Simulation summary

tetragonal ordered InSb0.5As0.5(001) surface (No. 115) (In-terminated, with As beneath and, on the other side, Sb-terminated, with In beneath) was studied in r2SCAN+rVV10, where its γ_avg equals 0.87 J/m^2 and its mean direction-averaged surface stress (tensile positive) equals 0.8 N/m.

The (110) surface of Sr6ScRu2O12 (C2/m) (ending in Sr over O and ScO and, on the other side, ending in O over Sr) was studied in r²SCAN, where its γ_avg equals 1.16 J/m^2 and its mean direction-averaged surface stress (tensile positive) equals 1.0 N/m.

rhombohedral Zr3Ru4In(01-12) surface (No. 166) (terminated by 2 Ru, with 2 Zr beneath and, on the other side, ZrIn-terminated, with 2 Ru beneath) was studied in r²SCAN, where its γ_avg equals 2.56 J/m^2 and its mean direction-averaged surface stress (tensile positive) equals 2.8 N/m.

Within r²SCAN, hexagonal LaCrGe3(0001) surface (No. 194) (LaGe3-terminated, with Cr beneath and, on the other side, Cr-terminated, with LaGe3 and Cr beneath) is found to have a γ_avg of 1.05 J/m^2 and a mean direction-averaged surface stress (tensile positive) of -0.1 N/m.

hexagonal BaZn(CO3)F2(0001) surface (No. 176) (ZnCO3-terminated, with F beneath and, on the other side, F-terminated, with Ba beneath) was studied in r²SCAN, where its γ_avg equals 0.51 J/m^2, its filled surface-state level above E_v equals 0.17 eV and its mean direction-averaged surface stress (tensile positive) equals 1.1 N/m.

eta-Cu2In(11-23) surface (No. 194) (Cu-terminated, with CuIn beneath and, on the other side, CuIn-terminated, with Cu beneath) was studied in r²SCAN, where its γ_avg equals 0.88 J/m^2 and its mean direction-averaged surface stress (tensile positive) equals 2.4 N/m.

The (100) surface of YHfAu4 (P4/mmm) (ending in YAu2 over HfAu2 and, on the other side, ending in HfAu2 over YAu2) was studied in r²SCAN, where its γ_avg equals 1.76 J/m^2 and its mean direction-averaged surface stress (tensile positive) equals 0.6 N/m.

Within r²SCAN, the (111) surface of Heusler ScPd2In (Fm-3m) (ending in half a plane of Pd over In and, on the other side, ending in half a plane of Pd over Sc) is found to have a γ_avg of 1.48 J/m^2 and a mean direction-averaged surface stress (tensile positive) of 1.5 N/m.